DFT results

Calculations on thermal ALD of Ru on Ru(0001) from [RuCl2(CO)3]2, then O2, then H2 (doses: 10 Pa for 2 s then 100 Pa for 10 s then 100 Pa for 10 s, with 5 s purges) with a mean-field microkinetic model on optB88-vdW//rev-vdW-DF2 (worse than guessing on published processes) (remark: this model missed its lab check; the model has no sink for the precursor's carbon, so any that stays limits growth; no growth of Ru, with solid RuO2 favoured; that may be false, as this functional puts deposition too far uphill) yield a net growth per cycle (GPC) of Ru at 100 °C of 0.00 atoms/nm².